| Formula | Case | Method | Remark | Result |
|---|---|---|---|---|
| bare monoclinic HfO2(001) | Cl atom (bonded to Hf, and to Hf of the surface; one of 2 alike) of intact adsorbed HfCl4, coverage 0.95 per nm² | HSE06 ΔSCF on r2SCAN+rVV10 geometries | its lab check passed, but had no case like this; the surface is metastable, as it has a lower form; partly dissociated, with a bond stretched by over 18%; a bond of the surface opens | core-level Cl 2p3/2 binding energy (from the vacuum level of the adsorbate-free surface, calibrated to one measured line) 204.21 eV |
| gas-phase ligand exchange between SnCl2 and In(CH3)3 to form Sn(CH3)Cl and In(CH3)2Cl | - | PBE0-D3(BJ)//ωB97X-D3(BJ) | not checked against measurements | reaction enthalpy at 298 K -6.1 kJ/mol |
| hydroxylated α-Al2O3(1-102), with 4.1 terminal OH and 4.1 bridging OH per nm² | ordered monolayer of the aminosilane C12H29NSi (O-H* + R-SiMe2(NMe2) → O-SiMe2R* + HNMe2, R = octyl), 2.05 molecules per nm², 1 per cell | BEEF-vdW on rev-vdW-DF2 geometries | this kind of calculation missed its lab check; such changes were mostly too negative | change in work function on coating (the step in the vacuum level, with no band bending) 0.19 eV |
| In on Si's site near the interface of HfO2 on Si(001) | 3.0 Å into the Si from interface 1, the upper (001) face of Si against HfO2 | DFT (r2SCAN) | one site in one model; shallow levels aren't counted | stable charge with the Fermi level at the VBM of Si 0.00 e; stable charge with the Fermi level at the CBM of Si -1 e |